Computed values

4H-silicon carbide, Ni(i), 4H polytype, charge +1, spin 1/2, about Cs symmetry, nucleus: C with 4 Si at 1.85 to 2.00 Å and 1 Ni at 1.95 Å, 1.95 Å from the atom with the most spin, mean of 2 alike / r2SCAN on HSE06 geometries / integrated spin magnetization in the atom's Voronoi volume 0.055 electrons
diamond cubic silicon [Fd-3m, no. 227], O(i)-V(Si) complex, charge +1, spin 1/2, about C2v symmetry, nucleus: Si with 3 Si at 2.32 to 2.33 Å, with the most spin, mean of 2 alike / DD-PBE0 on HSE06 geometries / integrated spin magnetization in the atom's Voronoi volume 0.279 electrons
β-silicon nitride, H(i)-C(Si) complex, charge 0, spin 1/2, about Cs symmetry, nucleus: Si with 4 N at 1.72 to 1.80 Å, 2.93 Å from the atom with the most spin, mean of 2 alike / DD-PBE0 on HSE06 geometries (remark: this charge is never the stable one) / integrated spin magnetization in the atom's Voronoi volume 0.022 electrons
monoclinic hafnia [P21/c, no. 14], V(Hf), charge +1, spin 1/2, about C1 symmetry, nucleus: Hf with 7 O at 2.01 to 2.36 Å, 2.1 Å from the atom with the most spin / DD-PBE0 on HSE06 geometries (remark: a lower, rearranged state exists; the state is in doubt) / integrated spin magnetization in the atom's Voronoi volume -0.014 electrons
quartz (silica) [P3221, no. 154], Mg(Si)-B(Si) complex, charge 0, spin 1/2, about C1 symmetry, nucleus: Si with 4 O at 1.56 to 1.64 Å, 4.0 Å from the atom with the most spin / HSE06 / integrated spin magnetization in the atom's Voronoi volume 0.000 electrons